Relaxed structures from a DFT study of the aqueous equilibrium [Ce(H2O)9]⁴⁺ + C2H4O7P2⁴⁻ ⇌ [Ce(C2H5O7P2)(OH)(H2O)4] + 4 H2O; ligand, in any protonation state: 1-hydroxyethane-1,1-diphosphonate

They can include metastable forms and fragments. Learned potentials proposed many of the starting structures.

A dissolved species with 12 outer waters (2 C, 1 Ce, 38 H, 24 O and 2 P atoms, singlet), relaxed in B3LYP-D4 in a continuum of water:
67
pbc="F F F"
Ce 0.3 -0.453 -0.312
O 0.753 1.727 0.509
P 0.195 2.555 -0.674
O -0.584 3.785 -0.317
O -0.584 1.48 -1.485
C 1.633 2.941 -1.787
C 2.302 4.273 -1.481
O 1.098 2.992 -3.127
P 2.832 1.522 -1.664
O 1.962 0.259 -1.785
O 3.801 1.626 -2.914
O 3.677 1.566 -0.425
H 1.577 5.091 -1.601
H 3.146 4.446 -2.166
H 2.681 4.289 -0.45
O -1.365 -1.379 -1.323
O -1.623 0.22 1.232
O 0.067 -1.977 1.639
O 1.326 -2.497 -1.257
O 2.508 -0.541 0.966
H 0.403 2.31 -3.195
H 3.399 1.723 -3.831
H -2.05 -0.781 -1.715
H -2.073 1.101 1.116
H -2.309 -0.475 1.232
H 0.569 -2.827 1.709
H -0.87 -2.236 1.717
H 0.694 -3.211 -1.501
H 2.054 -2.886 -0.708
H 3.061 0.182 0.579
H 2.365 -0.291 1.922
O -2.694 2.692 1.12
H -2.533 2.916 2.069
H -2.014 3.192 0.607
O -1.292 -4.982 0.564
H -1.825 -4.211 0.849
H -1.141 -4.791 -0.389
O 3.238 -3.215 0.515
H 2.598 -3.73 1.051
H 3.123 -2.285 0.811
O -3.042 0.621 -2.28
H -3.682 0.858 -1.57
H -2.226 1.121 -2.049
O -0.874 -3.956 -1.972
H -1.224 -3.032 -1.884
H -1.043 -4.233 -2.885
O 2.106 0.189 3.514
H 1.14 0.36 3.635
H 2.317 -0.525 4.134
O 2.7 2.178 -5.24
H 1.996 2.608 -4.708
H 2.26 1.443 -5.697
O -4.742 1.41 -0.204
H -4.076 1.901 0.333
H -5.01 0.663 0.354
O -2.669 -2.438 0.889
H -3.622 -2.591 0.803
H -2.35 -2.159 -0.003
O -0.595 0.7 3.736
H -0.982 0.076 4.369
H -0.955 0.429 2.855
O -2.011 3.102 3.748
H -2.732 3.046 4.394
H -1.503 2.264 3.857
O 1.09 -4.492 1.772
H 1.085 -4.879 2.661
H 0.242 -4.785 1.339

A dissolved species with 12 outer waters (2 C, 1 Ce, 38 H, 24 O and 2 P atoms, singlet), relaxed in B3LYP-D4 in a continuum of water:
67
pbc="F F F"
Ce -0.628 -0.471 0.429
O -0.464 1.689 1.382
P -0.742 2.562 0.127
O -1.647 3.738 0.337
O -1.242 1.507 -0.891
C 0.925 3.066 -0.502
C 1.446 4.332 0.165
O 0.805 3.32 -1.91
P 2.1 1.645 -0.251
O 1.31 0.372 -0.614
O 3.262 1.857 -1.304
O 2.702 1.6 1.123
H 0.774 5.173 -0.062
H 2.453 4.577 -0.206
H 1.496 4.206 1.255
O -1.732 -1.379 -1.17
O -2.87 0.063 1.296
O -1.308 -2.112 2.176
O 0.773 -2.498 -0.131
O 1.195 -0.547 2.21
H 0.291 2.603 -2.318
H 3.022 1.814 -2.292
H -2.434 -0.826 -1.587
H -3.362 0.9 1.086
H -3.51 -0.68 1.362
H -0.966 -3.019 1.981
H -2.286 -2.228 2.196
H 0.673 -2.717 -1.086
H 1.751 -2.382 0.049
H 1.859 0.128 1.937
H 0.777 -0.156 3.011
O 2.274 2.728 3.622
H 2.414 2.383 2.713
H 1.476 2.255 3.926
O 2.764 1.58 -3.842
H 2.072 2.181 -4.156
H 2.337 0.691 -3.784
O -2.851 -3.809 -0.38
H -2.455 -2.973 -0.723
H -2.116 -4.23 0.11
O -3.444 0.613 -2.17
H -4.22 0.691 -1.594
H -2.735 1.121 -1.706
O -0.517 -4.511 1.145
H 0.129 -3.958 0.644
H -0.015 -5.239 1.54
O -3.999 -2.389 1.633
H -3.745 -3.009 0.901
H -4.722 -2.804 2.125
O 1.863 -0.829 -3.011
H 1.244 -1.577 -3.145
H 1.58 -0.429 -2.155
O 3.368 -2.203 0.413
H 3.412 -1.574 1.15
H 3.784 -1.73 -0.353
O 4.373 -0.936 -1.803
H 4.359 0.004 -1.553
H 3.558 -1.031 -2.347
O -0.061 -2.796 -2.751
H -0.419 -3.624 -3.103
H -0.816 -2.315 -2.328
O -4.067 2.451 0.828
H -3.279 3.013 0.631
H -4.595 2.468 0.015
O -0.088 1.143 3.992
H -0.848 1.036 4.583
H -0.443 1.473 3.135

A dissolved species with 12 outer waters (2 C, 1 Ce, 42 H, 26 O and 2 P atoms, singlet), relaxed in B3LYP-D4 in a continuum of water:
73
pbc="F F F"
Ce 0.845 0.795 -0.393
O 1.63 -0.955 -1.474
P 1.107 -2.115 -2.392
O 0.353 -1.52 -3.58
O 2.218 -3.08 -2.714
C -0.176 -2.972 -1.333
C -0.578 -4.314 -1.95
O 0.296 -3.161 0.011
P -1.619 -1.834 -1.189
O -1.099 -0.492 -0.696
O -2.74 -2.42 -0.381
O -2.12 -1.689 -2.705
H -0.92 -4.195 -2.987
H 0.289 -4.991 -1.947
H -1.386 -4.775 -1.364
O 1.699 2.926 -1.327
O 3.316 0.72 -0.057
O 0.207 1.11 -2.802
O 1.236 1.86 1.526
O 0.68 -0.932 1.433
O -1.283 2.127 0.148
H 1.22 -3.532 -0.001
H -1.312 -1.553 -3.287
H 2.003 3.522 -0.606
H 0.98 3.436 -1.79
H 3.638 1.387 0.57
H 3.659 -0.155 0.277
H 0.17 0.216 -3.22
H -0.711 1.486 -2.818
H 0.418 2.038 2.017
H 0.466 -1.784 0.967
H -0.154 -0.606 1.864
H -1.108 3.071 0.387
H -1.581 1.661 0.965
O -1.512 0.41 2.341
H -2.28 -0.21 2.369
H -1.25 0.628 3.265
O 4.135 -1.653 0.929
H 3.733 -1.601 1.84
H 5.091 -1.736 1.064
O -0.339 0.995 4.784
H -0.597 1.824 5.212
H 0.614 1.111 4.558
O 2.321 1.202 3.912
H 2.902 1.902 4.245
H 2.064 1.473 2.991
O -0.644 4.767 0.465
H 0.291 4.807 0.775
H -1.137 5.41 0.995
O -2.228 2.266 -2.459
H -2.124 2.138 -1.491
H -2.927 1.631 -2.749
O -3.491 -1.457 2.052
H -3.242 -1.798 1.157
H -4.388 -1.106 1.948
O -0.357 4.418 -2.3
H -0.576 4.687 -1.381
H -1.061 3.783 -2.538
O 2.012 4.344 1.015
H 1.835 3.427 1.363
H 2.718 4.726 1.557
O 2.896 -3.926 -0.179
H 3.373 -3.159 0.214
H 2.846 -3.714 -1.141
O -3.985 0.333 -3.3
H -4.769 0.217 -2.742
H -3.41 -0.434 -3.091
O -4.467 -4.26 -1.463
H -3.851 -3.587 -1.089
H -5.258 -3.758 -1.708
O 2.712 -1.458 3.203
H 2.79 -0.562 3.596
H 1.915 -1.358 2.63

A dissolved species with 12 outer waters (2 C, 1 Ce, 42 H, 26 O and 2 P atoms, singlet), relaxed in B3LYP-D4 in a continuum of water:
73
pbc="F F F"
Ce 1.597 0.509 -0.561
O 2.012 -1.484 -1.455
P 1.251 -2.629 -2.199
O 0.588 -2.059 -3.455
O 2.139 -3.83 -2.396
C -0.143 -3.087 -1.029
C -0.832 -4.377 -1.48
O 0.335 -3.219 0.319
P -1.317 -1.672 -1
O -0.527 -0.437 -0.593
O -2.539 -1.913 -0.152
O -1.787 -1.56 -2.522
H -1.194 -4.3 -2.515
H -0.119 -5.212 -1.426
H -1.686 -4.602 -0.824
O 3.022 2.193 -1.739
O 4.096 -0.028 -0.33
O 0.965 0.67 -2.998
O 2.136 1.755 1.126
O 1.548 -1.059 1.38
O -0.249 2.279 -0.499
H 1.115 -3.834 0.339
H -0.979 -1.687 -3.114
H 3.753 2.518 -1.19
H 2.51 3.006 -2.009
H 4.569 0.656 0.168
H 4.205 -0.859 0.196
H 0.766 -0.241 -3.316
H 0.156 1.225 -3.154
H 1.823 1.522 2.016
H 1.032 -1.845 1.059
H 1.057 -0.692 2.171
H 0.128 3.114 -0.144
H -0.944 1.999 0.158
O -2.062 1.735 1.434
H -2.14 0.808 1.758
H -1.52 2.18 2.126
O 2.684 -4.609 0.196
H 3.235 -3.882 0.558
H 2.659 -4.438 -0.776
O -1.209 3.946 5.525
H -0.533 4.201 6.173
H -1.676 4.773 5.322
O 1.607 4.422 -2.249
H 1.444 4.563 -1.29
H 0.744 4.173 -2.615
O 1.371 4.284 0.516
H 1.136 4.831 1.28
H 1.767 3.445 0.87
O -1.151 2.358 -3.095
H -1.987 1.831 -3.107
H -0.944 2.462 -2.139
O -4.696 -3.314 -1.138
H -3.911 -2.843 -0.774
H -4.837 -4.057 -0.533
O -2.299 -0.894 2.355
H -2.413 -1.353 1.486
H -3.101 -1.078 2.866
O -0.262 2.668 3.301
H -0.559 3.17 4.1
H 0.42 3.213 2.878
O -4.102 0.533 -0.346
H -3.567 1.158 0.173
H -3.647 -0.326 -0.223
O 0.134 -0.109 3.433
H 0.049 0.871 3.423
H -0.743 -0.434 3.127
O 3.966 -2.293 1.211
H 3.122 -1.876 1.508
H 4.528 -2.354 1.998
O -3.392 0.737 -3.03
H -3.715 0.777 -2.098
H -2.882 -0.097 -3.035
